monoclinic (P21/c) HfO2 with Si on 3.12% of the cation sites and Sn on 3.12% of the cation sites, stress-free, one quasi-random Hf30SiSnO64 cell; LDA (remark: not checked against measurements); computed band gap Eg (counting any defect levels): 3.63 eV
wurtzite-structure Al0.67Sc0.33N with 50% of its cation sites occupied by Ga, no applied stress, one quasirandom Ga24Sc16Al8N48 supercell, lowest-energy route found for polarity inversion of 48 f.u., path unconstrained; HSE06 on r2SCAN+rVV10 geometries; computed band gap Eg (at the transition state): 3.69 eV